{"formula": "Sc3AlO6", "sg": "R3", "xc": "WC", "me* [m_0]": 2.40}
{"formula": "tin dioxide", "sg": "P6_222", "xc": "r2SCAN+D3(BJ)", "me* [m_0]": 0.37, "experimental value": "SnO2 (P42/mnm): electron mass = 0.3 m_e (density-of-states)"}
{"formula": "cubic titanium dioxide", "sg": "Fm-3m", "xc": "LDA", "me* [m_0]": 0.63, "experimental value": "TiO2 (anatase, I41/amd): electron mass = 1 m_e (smallest effective mass, slightly oxygen-deficient)"}
{"formula": "CdZnTe2", "sg": "P-4m2", "case": "-3% biaxial strain in the (001) plane", "xc": "PW91", "me* [m_0]": 0.07}
{"formula": "rock-salt magnesium sulfide", "sg": "Fm-3m", "case": "+1.5% biaxial strain in the (111) plane", "xc": "TASK", "me* [m_0]": 0.39}
{"formula": "W3MoSe8", "sg": "Pmm2", "xc": "GFN1-xTB (tight binding)", "me* [m_0]": 0.68}
{"formula": "HSe", "sg": "P41212", "xc": "rSCAN", "me* [m_0]": 0.86}
{"formula": "HfGeSi2O8", "sg": "P2", "case": "on the lattice of HfSnSi2O8", "xc": "PBE", "me* [m_0]": 0.46}
{"formula": "Y2TiSiO7", "sg": "Cm", "xc": "r2SCAN", "me* [m_0]": 2.98}
{"formula": "potassium hexachlorotitanate", "sg": "P2_1/c", "case": "on the lattice of K2SnCl6", "xc": "r2SCAN", "remark": "doubtful", "me* [m_0]": 3.55}
{"formula": "MgZnCl4", "sg": "P2/m", "xc": "PBEsol+D3", "me* [m_0]": 0.43}
{"formula": "AuGaO3", "sg": "C2/c", "xc": "PBE", "me* [m_0]": 0.99}
{"formula": "zirconium titanate", "sg": "P-4m2", "case": "at 2.5 GPa", "xc": "PBEsol", "remark": "doubtful", "me* [m_0]": 0.97}
{"formula": "YLuTa2O8", "sg": "C2", "case": "+2.4% biaxial strain in the (001) plane", "xc": "PBE", "me* [m_0]": 1.58}
{"formula": "B-Nb2O5", "sg": "C2/c", "xc": "r2SCAN", "me* [m_0]": 1.24, "experimental value": "Nb2O5 (α): electron mass = 4 m_e (oxygen-deficient, n-type, Seebeck effect)"}
{"formula": "Ba2ZrPbO6", "sg": "I4/m", "case": "+1.6% biaxial strain in the (001) plane", "xc": "LDA", "me* [m_0]": 0.38}
{"formula": "GaB2N3", "sg": "Fmm2", "xc": "LAK", "me* [m_0]": 0.56}
{"formula": "Al2ScInN4", "sg": "P2/m", "xc": "PBEsol", "remark": "doubtful", "me* [m_0]": 0.55}
{"formula": "calcium phosphide", "sg": "P-3m1", "case": "+2% uniaxial strain along [11-20]", "xc": "PBEsol", "me* [m_0]": 0.49}
{"formula": "Ba7CaZr8O24", "sg": "Pm-3m", "xc": "PBE", "me* [m_0]": 0.50}
{"formula": "CdZnS2", "sg": "R3m", "case": "-2.4% uniaxial strain along [0001]", "xc": "PBE", "me* [m_0]": 0.15}
{"formula": "MgZn4O5", "sg": "C2/m", "case": "-0.5% biaxial strain in the (001) plane", "xc": "r2SCAN", "me* [m_0]": 0.25}
{"formula": "TaNbO5", "sg": "Pmc21", "case": "-0.75% biaxial strain in the (001) plane", "xc": "r2SCAN", "me* [m_0]": 0.79}
{"formula": "Li7TaO6", "sg": "R3", "xc": "rev-vdW-DF2", "remark": "doubtful", "me* [m_0]": 2.52}